Simulation summary

H/Si(001)-(2×1), H-covered everywhere but the reaction site, reaction Si2H5* + H* → SiH2* + SiH4(g) (elimination from an adsorbed fragment; the group's SiH3 leaves with the other site's H, and its Si atom bonds to that site) at the two atoms of one dimer (Ge-Si2H5 and Ge-H), 2.36 nm² cell; r2SCAN+rVV10; d_Si-Ge (new bond, final state): 2.34 Å